[AMSET without the carriers' screening of phonons (r²SCAN's bands fitted to HSE06's, with spin-orbit coupling)] BaSrAuSb in No. 129, temperature: 300, bands: hse06, carriers: holes, doping: 19: AMSET thermopower at 300 K for 10¹⁹ cm⁻³ hole doping = 337 μV K⁻¹